DFT results

| formula | symmetry | system | functional | result |
|---|---|---|---|---|
| BaAgAuBi2 | P21/m | (100) surface, ending in Au over Ba | r2SCAN+rVV10 | vertical relaxation of surface gold (negative towards the centre of the slab) -0.41 Å |
| Mg₂SiSe₄ | No. 62 | (100) facet, Mg-terminated, with 2 Se beneath | DFT (r2SCAN) | vertical relaxation of surface magnesium (negative towards the centre of the slab) -1.65 Å |
| Nb₂BaN₄ | No. 9 | (010) facet, N-terminated, with Nb beneath | DFT (r2SCAN) | vertical relaxation of surface nitrogen (negative towards the centre of the slab) -0.45 Å |
| SnPbTe₂ | No. 166 | (101̄4) facet, SnPbTe2-terminated, with SnPbTe2 beneath | r2SCAN+rVV10 | vertical relaxation of surface tellurium (negative towards the centre of the slab) -0.01 Å; vertical relaxation of surface tin (negative towards the centre of the slab) -0.17 Å; vertical relaxation of surface lead (negative towards the centre of the slab) -0.16 Å |